DFT results

## Ta3Nb2C2N3 (P3m1), Zr replacing Ta (Zr_{Ta}) (site 1 of 3), 1 of 12 replaced
r2SCAN meta-GGA results
DOS within ~0.4 eV of E_F: 0.446 states/eV per atom

## Y3ZrO (R-3m), Hf replacing Zr (Hf_{Zr}), 1 of 7 replaced
DFT (PBEsol) results
DOS within ~0.4 eV of E_F: 1.089 states/eV per atom